DFT results

With MS1, we obtain for a neutral Cr vacancy (V(Cr)) in Cr4MnMgSe8 (No. 216) (supercell of 28 atoms) a net spin moment of the cell of 28 μB and a largest spin moment on one atom of 4.291 μB.
With EV93, we obtain for a neutral H interstitial (H(i)) in PbCs2Cl2At2 (No. 139) (supercell of 35 atoms) a net spin moment of the cell of 1 μB.
With rVV10, we obtain for a neutral Al vacancy (V(Al)) in ordered In0.5Al0.5S (No. 62) (supercell of 32 atoms) (remark: doubtful) a net spin moment of the cell of 0.330 μB and a largest spin moment on one atom of 0.040 μB.
With DFT-r2SCAN, we obtain for a Sn dopant on a Mg site (Sn(Mg)) in AgGdMg2 (No. 139) (1 of 16 replaced) a net spin moment of the cell of 0.000 μB and a largest spin moment on one atom of 7.450 μB.
With DFT-HSE06, we obtain for an Al dopant on a Co site (Al(Co)) in InCo2FeN (No. 10) (1 of 12 replaced) (remark: doubtful: the cells may be in different spin or electronic states, so their differences needn't come from the stated change) a net spin moment of the cell of 26.91 μB and a largest spin moment on one atom of 2.508 μB.
Calculations on a neutral Ba vacancy in BaS (R-3m) (under +0.8% of biaxial strain in the (111) plane, 32-atom cell) with rSCAN (remark: doubtful: the moment doesn't fit the electron count, so bands are partly filled on this k-mesh) yield a net spin moment of the cell of 1.836 μB and a largest spin moment on one atom of 0.227 μB.
Calculations on H substituting for O (site 3 of 6) in δ′-SrSiO3 (P21/c) (1 in 24) with vdW-DF-cx yield a net spin moment of the cell of 1 μB and a largest spin moment on one atom of 0.449 μB.
Calculations on a Mg dopant on a Li site (Mg(Li)) in LiN3 (No. 12) (1 of 12 replaced) with DFT-PBEsol (remark: doubtful) yield a net spin moment of the cell of 0.328 μB and a largest spin moment on one atom of 0.015 μB.